First-principles data

DFT (PBEsol) gives neutral interstitial Li in 3C-carborundum (32 atoms per supercell) (remark: doubtful: the moment doesn't fit the electron count, so bands are partly filled on this k-mesh) a computed widest gap near the Fermi level of 1.136 eV and a computed gap between filled and empty levels of 0.000 eV. When undoped SiC (β (cubic, 3C), F-43m) is measured, the band gap is 2.3 eV.
PET-OMat-S (machine-learned potential) predicts that a neutral W vacancy in ordered W0.5Mo0.5Si2 (Cmme, #67) (36 atoms per supercell, pure elements as reference) has a defect formation energy of 3.5 eV.
PBE+D3(BJ) gives ordered Hf0.5Zr0.5Se3 (Pm, #6) a density of states within about 0.2 eV of the Fermi level of 0.144 states/eV per atom.
MACE-MPA-0 (machine-learned potential) gives a neutral As vacancy in InAl2P2As (Imm2, #44) (30 atoms per supercell, pure elements as reference) a defect formation energy of 2.1 eV.
DFT (PBE) gives As incorporated on the Si sublattice (site 1 of 4) in ordered Ge0.2Si0.8 (R-3m, #166) (with 12.5% arsenic) a lattice constant a of 3.917 Å, a lattice constant c of 48.59 Å, a mean distance from the doped site to its 4 nearest neighbours of 2.485 Å and a change in volume per atom of 2.285 %.
HSE06@PBE gives a CdHgZnTe3(010) slab (Imm2, #44) (9.2 Å thick film) an ionization potential of 5.6 eV.
DFT (PBEsol) gives a MnFe(101) slab (P4/mmm, #123) (11.9 Å thick film) (remark: doubtful) a mean distance to the nearest neighbour of 2.325 Å, a distance between the film's outermost nuclei of 9.780 Å and a shortest distance between two atoms of 2.301 Å.
DFT (PBEsol) gives a neutral C interstitial in Ti2C (Fd-3m) (24-atom cell, C-rich) a defect formation energy of -1.9 eV.
WC predicts that a CSi7(010) slab (Cm, #8) (5.4 Å thick film) has a density of states within about 0.2 eV of the Fermi level of 0.214 states/eV per atom.
vdW-DF-cx gives the (110) surface of BeNi (Pm-3m) (5.5 Å film) (remark: doubtful: it includes the strain energy of another functional's geometry) a surface energy of 3.0 J/m².
r²SCAN+rVV10 predicts that a HfZrTiN3(010) slab (Imm2, #44) (9.0 Å thick film) has a work function of 2.3 eV.
HSE06 hybrid DFT gives a neutral S vacancy in a sheet of MoS2 (moly disulfide) (36-atom simulation cell, biaxially strained in-plane by +1.2%) an electron affinity of 4.6 eV.